Simulation summary

half-Heusler ScPtSb was studied in PBE0, where its computed Eg (direct) equals 2.185 eV.

LaSnAlTiO6 (F-43m) was studied in PBEsol, where its formation energy equals -2.9 eV/atom.

Within SevenNet-0 (machine-learned potential), Cs1 H6 K1 O6 Pb1 (#146) is found to have a G_VRH of 7.49 GPa, a Hill Young's modulus EH of 20.36 GPa, an elastic modulus C11 of 34.19 GPa, an elastic modulus C12 of 14.52 GPa, an elastic modulus C13 of 21.95 GPa and an elastic modulus C33 of 34.66 GPa.

Within PBE, Nb1 Se5 Ta1 (#38) is found to have a volume per atom of 29 Å3/atom.

Al4 Ca1 Pb1 Se8 (#89) was studied in revPBE, where its computed Eg (direct) equals 2.749 eV.

Within PBE+D3(BJ), Ir1 P4 (#71) is found to have a ρ_calc of 7.052 g/cm^3, a nearest-neighbor distance averaged over all atoms of 2.342 Å, a lattice parameter a of 3.285 Å, a b of 4.730 Å, a cell length c of 9.581 Å and an average Ir-site bond length (8 nearest neighbors) of 2.472 Å.

Within MACE-MPA-0 (machine-learned potential), Li4BaMgSi2 (Pmm2) (remark: doubtful: it relaxed to a cell whose proportions differ from the given one's by over 8%; without LO-TO splitting) is found to have a highest-frequency Γ mode without LO–TO splitting of 426 cm-1.

Within r²SCAN, AgTlTe (Pnma) is found to have a transverse wave speed cT in a polycrystalline solid of 1.164 km s⁻¹ and a θD from the mean sound velocity of 127.8 K.